Simulation summary

formula	symmetry	method	result
Sc4GeAs2Se	P2/m	r²SCAN	electrons per atom (filled shells, As 4s) 1.6; band centre from the Fermi level (filled shells, As 4s) -10.93 eV; electrons per atom (filled shells, As 4p) 4.1; band centre from the Fermi level (filled shells, As 4p) -2.79 eV; electrons per atom (filled shells, Se 4p) 4.8; band centre from the Fermi level (filled shells, Se 4p) -4.34 eV
Ca2LaTaO6	C2/m	r²SCAN	energy above hull 107 meV/atom; cohesive energy 6.65 eV/atom; density 5.76 g/cm³; formation energy with spin-orbit coupling -3.338 eV/atom